{"compound": "Mo3RuN4", "space_group": "P-6m2", "system": "Mn substituting for Mo (site 4 of 4), 5.56% Mn", "method": "DFT-HSE06", "remark": "doubtful", "net spin moment of the cell [μB]": 12.63}